Computed values

C49 titanium disilicide, +1.5% biaxial strain in the (010) plane
functional: vdW-DF-C09
density of states within about 0.2 eV of the Fermi energy: 0.279 states/eV per atom

NbMoCN (space group P3m1)
functional: PBE
density of states within about 0.2 eV of the Fermi energy: 0.314 states/eV per atom

NbMoS$_2$Se$_2$ (space group P3m1)
functional: r²SCAN
density of states within about 0.2 eV of the Fermi energy: 0.451 states/eV per atom

Ta$_4$CN$_2$ (space group I4/mmm)
functional: PBE
density of states within about 0.2 eV of the Fermi energy: 0.411 states/eV per atom

TiWTe$_4$ (space group P$\bar{6}$m2)
functional: LDA (VWN)
remark: doubtful: the k-mesh, or the interpolation on it, may be too coarse
density of states within about 0.2 eV of the Fermi energy: 0.372 states/eV per atom

NbCo$_2$Ni (space group Pmm2)
functional: PBE
density of states within about 0.2 eV of the Fermi energy: 0.899 states/eV per atom
average electron speed at the Fermi level: 2.809 10⁵ m/s
spin polarization P close to the Fermi level: -37.18 %

HfSnSe4 (space group P2/m), at 4 GPa
functional: PBE
density of states within about 0.2 eV of the Fermi energy: 0.192 states/eV per atom

TaNb$_2$CN$_2$ (space group Immm)
functional: LDA
density of states within about 0.2 eV of the Fermi energy: 0.416 states/eV per atom

Hf$_2$Zr$_2$NbN$_5$ (space group I4/mmm), at 2.5 GPa
functional: PBE
density of states within about 0.2 eV of the Fermi energy: 0.308 states/eV per atom

ordered TaSi$_{0.5}$Ge$_{0.5}$ (space group Pmm2), +1.5% uniaxial strain along [010], other dimensions held
functional: PBE
density of states within about 0.2 eV of the Fermi energy: 0.366 states/eV per atom
average electron speed at the Fermi level: 6.805 10⁵ m/s

TiCoGe$_2$ (space group P4/mmm)
functional: SCAN
density of states within about 0.2 eV of the Fermi energy: 0.435 states/eV per atom
average electron speed at the Fermi level: 3.627 10⁵ m/s
spin polarization P close to the Fermi level: -3.53 %
highest spin moment of any atom: 0.813 Bohr magnetons

HfTiSiGe (space group Pm)
functional: r²SCAN
density of states within about 0.2 eV of the Fermi energy: 0.313 states/eV per atom

dimolybdenum nitride (space group R$\bar{3}$m), -0.75% uniaxial strain along [0001]
functional: PBEsol
density of states within about 0.2 eV of the Fermi energy: 0.567 states/eV per atom
average electron speed at the Fermi level: 4.187 10⁵ m/s
strain-induced change in total energy: 0.848 meV atom⁻¹
uniaxial tensile stress (negative in compression): -2.855 GPa

AuIn3 (space group Pm-3n), on the lattice of AuTl3
functional: r²SCAN
density of states within about 0.2 eV of the Fermi energy: 0.390 states/eV per atom

ordered Hf$_{0.5}$Zr$_{0.5}$Mo$_2$ (space group F$\bar{4}$3m)
functional: r²SCAN
density of states within about 0.2 eV of the Fermi energy: 0.497 states/eV per atom

ordered Hf$_{0.8}$Zr$_{0.2}$N (space group R$\bar{3}$m), at 9 GPa
functional: rev-vdW-DF2
density of states within about 0.2 eV of the Fermi energy: 0.288 states/eV per atom

TiWRu$_2$ (space group P4/mmm)
functional: MS2
density of states within about 0.2 eV of the Fermi energy: 0.652 states/eV per atom
average electron speed at the Fermi level: 4.786 10⁵ m/s

KMoAsCl$_2$ (space group P$\bar{6}$m2)
functional: PBE
density of states within about 0.2 eV of the Fermi energy: 0.190 states/eV per atom
spin polarization P close to the Fermi level: -15.75 %
highest spin moment of any atom: 1.240 Bohr magnetons

Cu$_3$SbTe$_4$ (space group Pm$\bar{3}$m)
functional: rSCAN
remark: doubtful
density of states within about 0.2 eV of the Fermi energy: 0.529 states/eV per atom

hexagonal nickel monoselenide, -2% biaxial strain in the (11-20) plane
functional: PBE
density of states within about 0.2 eV of the Fermi energy: 0.599 states/eV per atom

molybdenum(IV) telluride, 2D sheet, +2% uniaxial strain in its plane, at right angles to a shortest lattice vector
functional: PBEsol
remark: doubtful
density of states within about 0.2 eV of the Fermi energy: 0.250 states/eV per atom

MgCu2 (space group Fd-3m), -0.75% biaxial strain in the (111) plane
functional: PBE
density of states within about 0.2 eV of the Fermi energy: 0.410 states/eV per atom

Heusler MnCo$_2$Si (space group Fm$\bar{3}$m), at 5 GPa
functional: PBEsol
density of states within about 0.2 eV of the Fermi energy: 0.297 states/eV per atom
average electron speed at the Fermi level: 5.230 10⁵ m/s
spin polarization P close to the Fermi level: 94.81 %
highest spin moment of any atom: 2.915 Bohr magnetons
polarization-averaged intraband plasma energy: 4.731 eV
ρ$_{0λ}$ averaged over transport directions: 12.59 10⁻¹⁶ Ω m²
observed: MnCo2Si (L21, Fm-3m) at ambient pressure: ordered moment 3.6 μB (for Mn)

CoAl3 (space group P4/mmm)
functional: SCAN
density of states within about 0.2 eV of the Fermi energy: 0.410 states/eV per atom
average electron speed at the Fermi level: 6.449 10⁵ m/s

PtCu$_3$ (space group R$\bar{3}$m)
functional: PBEsol
density of states within about 0.2 eV of the Fermi energy: 0.337 states/eV per atom
average electron speed at the Fermi level: 8.568 10⁵ m/s

Hf$_3$Nb$_3$C$_4$ (space group P3m1), at 8 GPa
functional: LDA
density of states within about 0.2 eV of the Fermi energy: 0.573 states/eV per atom

Ta$_2$NbC$_3$ (space group Immm)
functional: RPBE
density of states within about 0.2 eV of the Fermi energy: 0.312 states/eV per atom

LiPdGa$_2$ (space group Fm$\bar{3}$m), +0.8% biaxial strain in the (001) plane
functional: PBE
density of states within about 0.2 eV of the Fermi energy: 0.236 states/eV per atom
average electron speed at the Fermi level: 10.36 10⁵ m/s

MnFeGe$_4$ (space group I422), +1% biaxial strain in the (100) plane
functional: PBE
density of states within about 0.2 eV of the Fermi energy: 0.525 states/eV per atom
spin polarization P close to the Fermi level: -28.47 %
highest spin moment of any atom: 1.744 Bohr magnetons

AuTe2I (space group Pmma), sheared by +1.5% between the [010] and [100] axes
functional: PBEsol
remark: doubtful
density of states within about 0.2 eV of the Fermi energy: 0.115 states/eV per atom

YNbPtZn (space group Pm)
functional: r²SCAN
density of states within about 0.2 eV of the Fermi energy: 0.798 states/eV per atom
average electron speed at the Fermi level: 2.737 10⁵ m/s

TiCrCSi (space group R3m)
functional: PBEsol
density of states within about 0.2 eV of the Fermi energy: 0.963 states/eV per atom
average electron speed at the Fermi level: 2.353 10⁵ m/s